{"compound": "gas-phase reaction Ba(NMe2)2 → BaH(NMe2) + MeN=CH2", "method": "transition-state theory on CCSD(T)//PBE0-D3(BJ)", "remark": "not checked against measurements; the saddle lies below the separated products", "log10 of the first-order rate coefficient at the high-pressure limit, in s⁻¹, at 200 °C": 0.5, "log10 of the first-order rate coefficient at the high-pressure limit, in s⁻¹, at 300 °C": 3.8, "log10 of the first-order rate coefficient at the high-pressure limit, in s⁻¹, at 400 °C": 5.8}
{"compound": "the gas-phase reaction P(OiPr)3 → PH(OiPr)2 + Me2CO", "method": "transition-state theory on PBE0-D3(BJ)", "remark": "not checked against measurements", "log10 of the first-order rate coefficient at the high-pressure limit, in s⁻¹, at 200 °C": -13.9, "log10 of the first-order rate coefficient at the high-pressure limit, in s⁻¹, at 300 °C": -9.1, "log10 of the first-order rate coefficient at the high-pressure limit, in s⁻¹, at 400 °C": -5.8}
{"compound": "gas-phase reaction Ba(NEt2)2 → BaH(NEt2) + EtN=CHMe", "method": "transition-state theory on CCSD(T)//PBE0-D3(BJ)", "remark": "not checked against measurements; the saddle lies below the separated products", "log10 of the first-order rate coefficient at the high-pressure limit, in s⁻¹, at 200 °C": 2.6, "log10 of the first-order rate coefficient at the high-pressure limit, in s⁻¹, at 300 °C": 4.8, "log10 of the first-order rate coefficient at the high-pressure limit, in s⁻¹, at 400 °C": 6.1}
{"compound": "gas-phase reaction Ge(vinyl)Cl3 → GeHCl3 + C2H2", "method": "transition-state theory on PBE0-D3(BJ)", "remark": "not checked against measurements", "log10 of the first-order rate coefficient at the high-pressure limit, in s⁻¹, at 200 °C": -30.9, "log10 of the first-order rate coefficient at the high-pressure limit, in s⁻¹, at 300 °C": -23.2, "log10 of the first-order rate coefficient at the high-pressure limit, in s⁻¹, at 400 °C": -17.7}
{"compound": "gas-phase reaction TeH(vinyl) → Te + C2H4", "method": "transition-state theory on r²SCAN-D4//PBE0-D3(BJ)", "remark": "not checked against measurements; the products need a change of spin", "log10 of the first-order rate coefficient at the high-pressure limit, in s⁻¹, at 200 °C": -0.5, "log10 of the first-order rate coefficient at the high-pressure limit, in s⁻¹, at 300 °C": 1.8, "log10 of the first-order rate coefficient at the high-pressure limit, in s⁻¹, at 400 °C": 3.5}
{"compound": "gas-phase reaction BiH2(NHMe) → BiH + MeNH2", "method": "transition-state theory on PBE0-D3(BJ)", "remark": "not checked against measurements; the products need a change of spin", "log10 of the first-order rate coefficient at the high-pressure limit, in s⁻¹, at 200 °C": -2.4, "log10 of the first-order rate coefficient at the high-pressure limit, in s⁻¹, at 300 °C": 0.4, "log10 of the first-order rate coefficient at the high-pressure limit, in s⁻¹, at 400 °C": 2.3}
{"compound": "the gas-phase reaction Si(tBu)F3 → SiHF3 + Me2C=CH2", "method": "transition-state theory on r²SCAN-D4//PBE0-D3(BJ)", "remark": "not checked against measurements", "log10 of the first-order rate coefficient at the high-pressure limit, in s⁻¹, at 200 °C": -22.5, "log10 of the first-order rate coefficient at the high-pressure limit, in s⁻¹, at 300 °C": -16.2, "log10 of the first-order rate coefficient at the high-pressure limit, in s⁻¹, at 400 °C": -11.8}
{"compound": "gas-phase reaction AlMe2(OtBu) → AlMe2(OH) + Me2C=CH2", "method": "transition-state theory on ωB97M(2)//PBE0-D3(BJ)", "remark": "not checked against measurements", "log10 of the first-order rate coefficient at the high-pressure limit, in s⁻¹, at 200 °C": -14.8, "log10 of the first-order rate coefficient at the high-pressure limit, in s⁻¹, at 300 °C": -9.8, "log10 of the first-order rate coefficient at the high-pressure limit, in s⁻¹, at 400 °C": -6.3}
{"compound": "gas-phase reaction Nb(OiPr)5 → NbH(OiPr)4 + Me2CO", "method": "transition-state theory on ωB97M-V//PBE0-D3(BJ)", "remark": "not checked against measurements; the saddle lies below the separated products", "log10 of the first-order rate coefficient at the high-pressure limit, in s⁻¹, at 200 °C": -3.9, "log10 of the first-order rate coefficient at the high-pressure limit, in s⁻¹, at 300 °C": -1.0, "log10 of the first-order rate coefficient at the high-pressure limit, in s⁻¹, at 400 °C": 1.1}
{"compound": "the gas-phase reaction Si(NMe2)(OMe)3 → SiH(OMe)3 + MeN=CH2", "method": "transition-state theory on PBE0-D3(BJ)", "remark": "not checked against measurements; a structure keeps a stray imaginary mode", "log10 of the first-order rate coefficient at the high-pressure limit, in s⁻¹, at 200 °C": -23.1, "log10 of the first-order rate coefficient at the high-pressure limit, in s⁻¹, at 300 °C": -16.8, "log10 of the first-order rate coefficient at the high-pressure limit, in s⁻¹, at 400 °C": -12.4}
{"compound": "the gas-phase reaction SbH2(OH) → SbH + H2O", "method": "transition-state theory on r²SCAN-D4//PBE0-D3(BJ)", "remark": "not checked against measurements; the products need a change of spin", "log10 of the first-order rate coefficient at the high-pressure limit, in s⁻¹, at 200 °C": -7.8, "log10 of the first-order rate coefficient at the high-pressure limit, in s⁻¹, at 300 °C": -4.1, "log10 of the first-order rate coefficient at the high-pressure limit, in s⁻¹, at 400 °C": -1.5}
{"compound": "the gas-phase reaction Mo(NtBu)2H(NMe2) → Mo(NtBu)2 + HNMe2", "method": "transition-state theory on PBE0-D3(BJ)", "remark": "not checked against measurements; the saddle lies below the separated products; a ground state's spin is unsure; the products need a change of spin", "log10 of the first-order rate coefficient at the high-pressure limit, in s⁻¹, at 200 °C": -10.1, "log10 of the first-order rate coefficient at the high-pressure limit, in s⁻¹, at 300 °C": -4.9, "log10 of the first-order rate coefficient at the high-pressure limit, in s⁻¹, at 400 °C": -1.3}
{"compound": "gas-phase reaction ZrCp2(OiPr)2 → ZrCp2H(OiPr) + Me2CO", "method": "transition-state theory on r²SCAN-D4//PBE0-D3(BJ)", "remark": "not checked against measurements", "log10 of the first-order rate coefficient at the high-pressure limit, in s⁻¹, at 200 °C": -8.7, "log10 of the first-order rate coefficient at the high-pressure limit, in s⁻¹, at 300 °C": -4.8, "log10 of the first-order rate coefficient at the high-pressure limit, in s⁻¹, at 400 °C": -2.1}
{"compound": "gas-phase reaction InMe2(NMe2) → InHMe2 + MeN=CH2", "method": "transition-state theory on ωB97M(2)//PBE0-D3(BJ)", "remark": "not checked against measurements", "log10 of the first-order rate coefficient at the high-pressure limit, in s⁻¹, at 200 °C": -2.8, "log10 of the first-order rate coefficient at the high-pressure limit, in s⁻¹, at 300 °C": 0.0, "log10 of the first-order rate coefficient at the high-pressure limit, in s⁻¹, at 400 °C": 2.1}
{"compound": "the gas-phase reaction Zr(iBu)4 → ZrH(iBu)3 + Me2C=CH2", "method": "transition-state theory on PBE0-D3(BJ)", "remark": "not checked against measurements; the saddle lies below the separated products", "log10 of the first-order rate coefficient at the high-pressure limit, in s⁻¹, at 200 °C": 1.7, "log10 of the first-order rate coefficient at the high-pressure limit, in s⁻¹, at 300 °C": 3.7, "log10 of the first-order rate coefficient at the high-pressure limit, in s⁻¹, at 400 °C": 5.2}
{"compound": "the gas-phase reaction TaF4(NEtMe) → TaF4(NHMe) + C2H4", "method": "transition-state theory on ωB97M-V//PBE0-D3(BJ)", "remark": "not checked against measurements", "log10 of the first-order rate coefficient at the high-pressure limit, in s⁻¹, at 200 °C": -19.0, "log10 of the first-order rate coefficient at the high-pressure limit, in s⁻¹, at 300 °C": -13.3, "log10 of the first-order rate coefficient at the high-pressure limit, in s⁻¹, at 400 °C": -9.2}